1. KAu2As in #141: HSEsol theoretical E_g^dir 0.99 eV, volumetric mass density 6.54 g/cm3, energy above the convex hull of competing phases 66 meV per atom
2. Bi4SnTe7 in #156: r2SCAN+rVV10 theoretical VBM–CBM gap 0.1 eV